DFT results

Q: What does r²SCAN give for ZnLaSbO in P4/nmm?
A: The mean Bader charge (La) is 2.00 e, the mean Bader charge (Zn) is 0.36 e, the mean Bader charge (Sb) is -1.00 e and the mean Bader charge (O) is -1.36 e.

Q: What does HSE give for CsBe2P3O10 in C2/c?
A: The calculated least direct gap is 7.70 eV and the calculated band gap with spin-orbit coupling is 7.66 eV.

Q: What does r²SCAN give for InNi2Mg6 in Immm?
A: The nearest neighbours (Ni–Ni) is 2.29 Å, the nearest neighbours (Mg–Ni) is 2.56 Å, the nearest neighbours (Ni–In) is 2.72 Å and the nearest neighbours (Mg–In) is 2.92 Å.

Q: What does r2SCAN+rVV10 give for NpPrO2I2 in P4mm?
A: The mean Bader charge (Pr) is 2.11 e, the mean Bader charge (Np) is 2.03 e, the mean Bader charge (O) is -1.37 e and the mean Bader charge (I) is -0.70 e.

Q: What does HSE give for Bi3ScBa3 in Cmce?
A: The calculated band gap is 1.24 eV.

Task: estimate the r²SCAN result for VNi3Se3S in R3m.
Answer: log moment slope with log volume 0.84 and hydrostatic bulk modulus 45.5 GPa

Q: What does HSE give for LiRb2PCl6 in Fm-3m?
A: The calculated least direct gap is 3.76 eV and the calculated band gap with spin-orbit coupling is 3.28 eV.

Q: What does r²SCAN give for Sn6AuSr2 in Amm2?
A: The absorption of a small sphere in water (400 to 700 nm) is 20 μm²/μm³ and the absorption of a small sphere in water (700 to 1350 nm) is 3.8 μm²/μm³.